Simulation summary

According to r2SCAN meta-GGA, the Zr-In-Al compound Zr$_{2}$InAl in P4/mmm, tetragonal has a formation energy of -0.48 eV atom⁻¹.
At the r2SCAN meta-GGA level, Ni5Ag3 in Fmmm (remark: doubtful: it includes the strain energy of another functional's geometry) shows a formation energy of 0.30 eV atom⁻¹.
According to DFT (PBEsol), Co2Pt6Cu5Ni3 in C2 (remark: doubtful: it relaxed to a cell whose proportions differ from the given one's by over 8%) has a formation energy of -0.05 eV atom⁻¹.
According to BEEF-vdW, the Ir-Au compound IrAu$_{8}$ in I4/mmm, tetragonal (remark: doubtful: it includes the strain energy of another functional's geometry) has a formation energy of 0.18 eV atom⁻¹.
According to r2SCAN meta-GGA, Ac$_{2}$Li$_{6}$As$_{3}$P in Cm, monoclinic has a formation energy of -1.15 eV atom⁻¹.
According to DFT (PBEsol), the Hf-Ta-Ir compound HfTaIr$_{6}$ in Fm-3m, cubic has a formation energy of -0.76 eV atom⁻¹.
According to rVV10, ReVMo₂S₈ in Imm2 has a formation energy of -0.92 eV atom⁻¹.
According to r2SCAN meta-GGA, the hafnium titanium tin sulfide Hf$_{2}$TiSnS$_{8}$ in C2/m, monoclinic (remark: doubtful: it includes the strain energy of another functional's geometry) has a formation energy of -1.39 eV atom⁻¹.
According to SevenNet-l3i5 (machine-learned potential), Sr3In2P4 in Pnnm has a formation energy of -0.84 eV atom⁻¹.
According to HSE06 hybrid DFT, the Sc-Zr compound Sc$_{4}$Zr in I4/m, tetragonal (remark: doubtful: it includes the strain energy of another functional's geometry) has a formation energy of 0.05 eV atom⁻¹.
According to r2SCAN meta-GGA, the hafnium niobium cobalt germanide HfNbCoGe$_{2}$ in C2/m, monoclinic has a formation energy of -0.54 eV atom⁻¹.
At the PET-OMat-S (machine-learned potential) level, SnGa4S7 in Pc shows a formation energy of -0.65 eV atom⁻¹.